{"compound": "Cm2CBr2", "space_group": "P-3m1", "method": "r²SCAN+rVV10", "net moment [μB per formula unit]": 14, "magnetisation [T]": 1.31, "spin polarisation at Fermi level [%]": 100}
{"compound": "CmO2", "space_group": "Fm-3m", "method": "r²SCAN", "net moment [μB per formula unit]": 6, "magnetisation [T]": 1.76, "spin polarisation at Fermi level [%]": 100}
{"compound": "RaSrBiCmO₆", "space_group": "P1̄", "method": "r²SCAN", "net moment [μB per formula unit]": 0.00}
{"compound": "CrCmOTe₂", "space_group": "C2/m", "method": "r²SCAN", "net moment [μB per formula unit]": 0.00}
{"compound": "NiRhCm₂O₆", "space_group": "P2₁/c", "method": "r²SCAN+U", "net moment [μB per formula unit]": 15, "magnetisation [T]": 1.48, "spin polarisation at Fermi level [%]": 100}
{"compound": "Cm2O2(CN2)", "space_group": "P-3m1", "method": "r²SCAN", "net moment [μB per formula unit]": 0.00}
{"compound": "SrAl2Cm2O7", "space_group": "I4/mmm", "method": "r²SCAN", "net moment [μB per formula unit]": 0.00}
{"compound": "Cm₂Se₂S", "space_group": "Cmcm", "method": "r²SCAN+rVV10", "net moment [μB per formula unit]": 0.00}
{"compound": "CmZnAl₃", "space_group": "I4mm", "method": "r²SCAN", "net moment [μB per formula unit]": 0.00}
{"compound": "BiCmV₂O₈", "space_group": "I4̄m2", "method": "r²SCAN", "net moment [μB per formula unit]": 7, "magnetisation [T]": 0.48}
{"compound": "RbBeCmF₆", "space_group": "P2₁/m", "method": "r²SCAN", "net moment [μB per formula unit]": 0.00}
{"compound": "Pb₂CmSbO₆", "space_group": "C2/c", "method": "r²SCAN", "net moment [μB per formula unit]": 0.00}
{"compound": "Bi₂CmO₄Br", "space_group": "P4/mmm", "method": "r²SCAN", "net moment [μB per formula unit]": 0.00}
{"compound": "YbCmS3", "space_group": "Cmcm", "method": "r²SCAN", "net moment [μB per formula unit]": 6.07, "magnetisation [T]": 0.62, "spin polarisation at Fermi level [%]": 79}
{"compound": "Cs₂NaCmBr₆", "space_group": "Fm3̄m", "method": "r²SCAN+rVV10", "net moment [μB per formula unit]": 7, "magnetisation [T]": 0.23}
{"compound": "CmS₂Br₂", "space_group": "C2/m", "method": "r²SCAN+rVV10", "net moment [μB per formula unit]": 0.00}
{"compound": "Bi₂CmO₄I", "space_group": "P4/mmm", "method": "r²SCAN", "net moment [μB per formula unit]": 0.00}
{"compound": "BiCmTe₃", "space_group": "R3m", "method": "r²SCAN+rVV10", "net moment [μB per formula unit]": 7, "magnetisation [T]": 0.46}
{"compound": "Rb₃CmO₄", "space_group": "P2/c", "method": "r²SCAN", "net moment [μB per formula unit]": 5, "magnetisation [T]": 0.36}
{"compound": "Ra2CmO4", "space_group": "Pbam", "method": "r²SCAN", "net moment [μB per formula unit]": 0.00}
{"compound": "CrCmO₃", "space_group": "Pnma", "method": "r²SCAN+U", "net moment [μB per formula unit]": 0.00}
{"compound": "Np3CmO8", "space_group": "P-1", "method": "r²SCAN+U", "net moment [μB per formula unit]": 15, "magnetisation [T]": 1.09}
{"compound": "Cm₂SiCl₂", "space_group": "P3̄m1", "method": "r²SCAN+rVV10", "net moment [μB per formula unit]": 0.00}
{"compound": "Rb2CmTe3O12", "space_group": "C2/m", "method": "r²SCAN", "net moment [μB per formula unit]": 0.00}